First-principles data

| Compound | System | Method | Remark | Energy with respect to surface-adsorbed O [eV] |
|---|---|---|---|---|
| subsurface interstitial O under the Al-terminated Al3Ta(110) surface | the most weakly bound atom of an adsorbed layer of 10.0 O atoms/nm² (7 per cell), with the others left on the surface, most stable site 2.15 to 5 Å deep | r2SCAN+rVV10 on rescaled rev-vdW-DF2 geometries | the same calculation in rev-vdW-DF2 missed its lab check on pure metals; reference state: metastable, as a structure with one of the layer's atoms under the surface lies lower | 2.11 |
| subsurface oxygen occupying an interstitial position in Si-terminated NbSi2(10-12) | the most weakly bound atom of an adsorbed layer of 4.9 O atoms/nm² (5 per cell), with the others left on the surface, most stable site 2.15 to 4.3 Å deep | rev-vdW-DF2 | this method missed its lab check on pure metals | 3.08 |
| subsurface interstitial O under the Si-terminated tetragonal MoSi2(112) surface | the most weakly bound atom of an adsorbed layer of 4.8 O atoms/nm² (4 per cell), with the others left on the surface, most stable site 2.15 to 4.3 Å deep | rev-vdW-DF2 | this method missed its lab check on pure metals; a host atom moved far off its site | 3.42 |
| subsurface oxygen occupying an interstitial position in Si-terminated tetragonal WSi2(112) | the most weakly bound atom of an adsorbed layer of 9.7 O atoms/nm² (8 per cell), with the others left on the surface, most stable site up to 2.15 Å deep | r2SCAN+rVV10 on rescaled rev-vdW-DF2 geometries | the same calculation in rev-vdW-DF2 missed its lab check on pure metals; the layer reconstructs the surface, and other reconstructions may be lower; metastable, as a structure with another adatom moved lies lower | 1.90 |
| subsurface interstitial O under the Rh(111) surface | the most weakly bound atom of an adsorbed layer of 10.6 O atoms/nm² (6 per cell), with the others left on the surface, most stable site 2.15 to 4.3 Å deep | BEEF-vdW on rescaled rev-vdW-DF2 geometries | the same calculation in rev-vdW-DF2 missed its lab check on pure metals | 2.06 |
| subsurface interstitial O under the Ni/Si-terminated NiSi(111) surface | axes b < a < c, the most weakly bound atom of an adsorbed layer of 10.4 O atoms/nm² (8 per cell), with the others left on the surface, most stable site up to 2.15 Å deep | BEEF-vdW on rescaled rev-vdW-DF2 geometries | the same calculation in rev-vdW-DF2 missed its lab check on pure metals; the layer reconstructs the surface, and other reconstructions may be lower; metastable, as a structure with another adatom moved lies lower | 0.58 |
| interstitial oxygen impurity just beneath the (0001) face of ruthenium | the most weakly bound atom of an adsorbed layer of 5.2 O atoms/nm² (3 per cell), with the others left on the surface, most stable site up to 2.15 Å deep | rev-vdW-DF2 | this method missed its lab check on pure metals | 3.11 |
| subsurface interstitial O under the Si-terminated C54-TiSi2(111) surface | axes a < b < c, the most weakly bound atom of an adsorbed layer of 4.4 O atoms/nm² (3 per cell), with the others left on the surface, most stable site 2.15 to 4.3 Å deep | r2SCAN+rVV10 on rescaled rev-vdW-DF2 geometries | the same calculation in rev-vdW-DF2 missed its lab check on pure metals; the clean surface is partly reconstructed | 2.28 |
| subsurface interstitial O under the Ni-terminated δ-Ni2Si(100) surface | axes b < a < c, the most weakly bound atom of an adsorbed layer of 5.7 O atoms/nm² (3 per cell), with the others left on the surface, most stable site up to 2.15 Å deep | RPBE on rescaled rev-vdW-DF2 geometries | the same calculation in rev-vdW-DF2 missed its lab check on pure metals; reference state: metastable, as a structure with a displaced host atom lies lower | 1.43 |
| interstitial oxygen impurity just beneath the (111) face of copper | the most weakly bound atom of an adsorbed layer of 5.9 O atoms/nm² (3 per cell), with the others left on the surface, most stable site up to 2.15 Å deep | RPBE on rescaled rev-vdW-DF2 geometries | the same calculation in rev-vdW-DF2 missed its lab check on pure metals; a host atom moved far off its site | 0.97 |
| interstitial O impurity in the subsurface of Ir(211) (stepped) | the most weakly bound atom of an adsorbed layer of 9.6 O atoms/nm² (7 per cell), with the others left on the surface, most stable site 2.15 to 4.3 Å deep | BEEF-vdW on rescaled rev-vdW-DF2 geometries | the same calculation in rev-vdW-DF2 missed its lab check on pure metals | 2.88 |
| subsurface oxygen occupying an interstitial position in Si-terminated NiSi2(111) | the most weakly bound atom of an adsorbed layer of 5.9 O atoms/nm² (3 per cell), with the others left on the surface, most stable site up to 2.58 Å deep | r2SCAN+rVV10 on rescaled rev-vdW-DF2 geometries | the same calculation in rev-vdW-DF2 missed its lab check on pure metals; the layer reconstructs the surface, and other reconstructions may be lower; a whole plane shifted sideways, so it may depend on the slab's size; reference state: metastable, as a structure with a displaced host atom lies lower | 1.16 |
| subsurface interstitial O under the Al-terminated γ-TiAl(110) surface | indices of the four-atom cell, the most weakly bound atom of an adsorbed layer of 4.4 O atoms/nm² (3 per cell), with the others left on the surface, most stable site 2.15 to 5 Å deep | r2SCAN+rVV10 on rescaled rev-vdW-DF2 geometries | the same calculation in rev-vdW-DF2 missed its lab check on pure metals; the slab may have a lower magnetic state | 0.72 |
| subsurface oxygen occupying an interstitial position in Al-terminated theta-CuAl2(001) | the most weakly bound atom of an adsorbed layer of 9.6 O atoms/nm² (7 per cell), with the others left on the surface, most stable site up to 2.15 Å deep | r2SCAN+rVV10 on rescaled rev-vdW-DF2 geometries | the same calculation in rev-vdW-DF2 missed its lab check on pure metals; the layer reconstructs the surface, and other reconstructions may be lower; a host atom moved far off its site | -0.16 |